Crystal	Symmetry	Theory	Result
Hf2MoO6	P-1, #2	HSE06	formation energy from the elements -2.96 eV per atom
Ti3C2 MXene	P63/mmc	r²SCAN+DMFT at 600 K with a fixed double counting, paramagnetic	DMFT gap in the paramagnetic phase 0.0 eV; m*/m_DFT from DMFT 1.12; Sommerfeld parameter γ per f.u. in dynamical mean-field theory (DMFT) 3.5 mJ/(mol K²); largest equal-time local moment ⟨m_z²⟩^(1/2) from dynamical mean-field theory (DMFT) 1.53 Bohr magnetons; largest screened local moment along one axis from paramagnetic DMFT 0.07 Bohr magnetons